substitutional fluorine impurity (F_O) in amorphous InGaZnO4, O site originally coordinated by Ga (1.89 Å), two Zn (2.07 and 2.15 Å) and In (2.13 Å) by r2SCAN meta-GGA (remark: a learned potential made the glass; not checked against measurements; one site in one model) -> energy of the oxygen vacancy filling reaction with half a molecule of F2 (defect charge 0 unfilled and +1 filled, Fermi level at the conduction band minimum, negative if favoured) -4.74 eV, energy of the oxygen vacancy filling reaction with half a molecule of F2 (defect charge +2 unfilled and +1 filled, Fermi level at the conduction band minimum, negative if favoured) -3.89 eV